1. gas-phase dissociative electron attachment e⁻ + CuCp → Cu + Cp⁻: CCSD(T)//ωB97X-D3(BJ) (remark: not checked against measurements) thermochemical threshold energy at 0 K 0.82 eV